Calculated properties

a (11-20)-oriented RuPt surface (P-6m2, No. 187) (5.5 Å film) was studied in rMS-RPBEl, where its DOS within ~0.2 eV of EF equals 1.520 states/eV per atom.
Within rMGGAC, B1 InAs is found to have a DOS within ~0.2 eV of EF of 0.493 states/eV per atom and a mean Fermi velocity ⟨vF⟩ of 6.884 10⁵ m/s.
a (110)-oriented WTiO₄ surface (I4₁md, No. 109) (9.5 Å film) was studied in PBEsol, where its DOS within ~0.2 eV of EF equals 0.473 states/eV per atom.
a (10-10)-oriented Mg₂RhSi surface (P6₃/mmc, No. 194) (3.6 Å film) was studied in LDA (remark: doubtful), where its DOS within ~0.2 eV of EF equals 0.357 states/eV per atom.
Within HISS, a (010)-oriented TiWB₂ surface (Pmc2₁, No. 26) (9.0 Å film) is found to have a DOS within ~0.2 eV of EF of 0.345 states/eV per atom.
a (100)-oriented NbVC surface (Pnma, No. 62) (15.7 Å film) was studied in r2SCAN, where its DOS within ~0.2 eV of EF equals 0.519 states/eV per atom.
The (100) surface of ZrTaC2 (P4/nmm) (6.4 Å film) was studied in HSE06 (remark: doubtful), where its DOS within ~0.2 eV of EF equals 0.425 states/eV per atom.
a (010)-oriented La₆SbBi₅ surface (C2/m, No. 12) (20.8 Å film) was studied in r2SCAN, where its DOS within ~0.2 eV of EF equals 0.187 states/eV per atom.
Within r2SCAN+D3(BJ), a (100)-oriented ScHfIr₂ surface (I4/mmm, No. 139) (4.4 Å film) is found to have a DOS within ~0.2 eV of EF of 0.623 states/eV per atom.
a (001)-oriented Pd₈AuIn₂ surface (C2/m, No. 12) (18.1 Å film) was studied in PBEsol, where its DOS within ~0.2 eV of EF equals 0.619 states/eV per atom.
Within r2SCAN, the (001) surface of Mg3Pd3Ga2 (Cmcm) (13.1 Å film) is found to have a DOS within ~0.2 eV of EF of 0.334 states/eV per atom.
Within HSE06, a (11-20)-oriented BaTiH₄ surface (R-3m, No. 166) (6.9 Å film) is found to have a DOS within ~0.2 eV of EF of 0.200 states/eV per atom.
Within r2SCAN, the (10-10) surface of Zr3RhCo2Ga3 (P-62m) (18.0 Å film) is found to have a DOS within ~0.2 eV of EF of 0.712 states/eV per atom.
a (11-20)-oriented Sc₂SiSe surface (R-3m, No. 166) (5.7 Å film) was studied in BEEF-vdW, where its DOS within ~0.2 eV of EF equals 0.858 states/eV per atom.
Within PBEsol, BaMg₂Au (Cmcm, No. 63) is found to have a DOS within ~0.2 eV of EF of 0.531 states/eV per atom, a Voigt–Reuss–Hill shear modulus of 20.22 GPa, an E_VRH of 50.78 GPa, a Poisson's ratio (Voigt–Reuss–Hill average) of 0.256, a speed of sound (longitudinal, polycrystalline) of 3.242 km s⁻¹ and an isotropic aggregate VS of 1.858 km s⁻¹.
Within r2SCAN+SOC, ZrTiAg (I4mm) is found to have a DOS within ~0.2 eV of EF of 0.594 states/eV per atom and a mean Fermi velocity ⟨vF⟩ of 3.614 10⁵ m/s.
Within r2SCAN+SOC, Pt₄Cu₃Al (C2/m, No. 12) is found to have a DOS within ~0.2 eV of EF of 0.387 states/eV per atom.
VNiGa (P-6m2, No. 187) was studied in HSE06, where its DOS within ~0.2 eV of EF equals 0.366 states/eV per atom and its mean Fermi velocity ⟨vF⟩ equals 1.703 10⁵ m/s.
a (110)-oriented TaCuZn₂ surface (P4mm, No. 99) (7.9 Å film) was studied in rev-vdW-DF2, where its DOS within ~0.2 eV of EF equals 0.572 states/eV per atom.
Within v2-sregTM, the (100) surface of Ta9Nb2 (C2/m) (7.7 Å film) is found to have a DOS within ~0.2 eV of EF of 1.214 states/eV per atom.
Ba₄Mg₅La (P4/mmm, No. 123) was studied in SOGGA (remark: doubtful), where its DOS within ~0.2 eV of EF equals 0.997 states/eV per atom.
Within vdW-DF2, the (001) surface of CeAgSi2 (Cmcm) (8.3 Å film) is found to have a DOS within ~0.2 eV of EF of 1.667 states/eV per atom, a near-EF spin polarization of 61.52 % and a largest local magnetic moment (spin contribution) of 0.855 μ_B.
Within PBEsol, a (110)-oriented AuInSn surface (F-43m, No. 216) (9.3 Å film) is found to have a DOS within ~0.2 eV of EF of 0.318 states/eV per atom.
W3Mo2 (Fmmm) was studied in LDA, where its DOS within ~0.2 eV of EF equals 0.544 states/eV per atom.
Within HISS, the (11-20) surface of MoNiCu (P-6m2) (8.2 Å film) is found to have a DOS within ~0.2 eV of EF of 0.607 states/eV per atom.
Within HSE06, a (11-20)-oriented RuNi₃Cu₂ surface (P3m1, No. 156) (3.8 Å film) is found to have a DOS within ~0.2 eV of EF of 0.287 states/eV per atom, a near-EF spin polarization of -11.78 % and a largest local magnetic moment (spin contribution) of 1.622 μ_B.
a (100)-oriented Zr₂Sn surface (P4/nmm, No. 129) (8.1 Å film) was studied in r2SCAN+rVV10, where its DOS within ~0.2 eV of EF equals 1.215 states/eV per atom.
Within HSE03, YHf₄Ru₅ (P4/mmm, No. 123) is found to have a DOS within ~0.2 eV of EF of 0.191 states/eV per atom.
The (101) surface of Ti2Ni2Al (P4/mbm) (9.6 Å film) was studied in HSE06, where its DOS within ~0.2 eV of EF equals 0.448 states/eV per atom.
Within r2SCAN, a (100)-oriented Lu₂Cu₂In surface (P4/mbm, No. 127) (3.6 Å film) is found to have a DOS within ~0.2 eV of EF of 0.848 states/eV per atom.
Within PBEsol, a (110)-oriented B2 VRu surface (12.6 Å film) is found to have a DOS within ~0.2 eV of EF of 1.326 states/eV per atom.
a (101)-oriented Ga₆Sn surface (P4/nbm, No. 125) (4.7 Å film) was studied in PBEsol (remark: doubtful), where its DOS within ~0.2 eV of EF equals 0.316 states/eV per atom.